We ran r2SCAN+rVV10 on the reaction Si-N + HBr → Si-Br + H-N of one molecule with one Si-N bond in amorphous SiCN:H dielectric whose H atomic fraction is 39% (represented by Si36N22C28H54) (at one 1.79 Å bond picked for a low product, with the attacked Si bonded to 4 N, and the leaving N to 3 Si at angles of 112° and 127° to the bond, in the product) (remark: the glass is a bond-switching model) and found that its Si(attacked)–N(leaving) distance is 3.17 Å, its separation between the Si under attack and the incoming molecule's Br is 2.29 Å, its distance between the Br of the molecule and the transferred H is 5.01 Å and its N(leaving)–H(transferred) distance is 1.01 Å.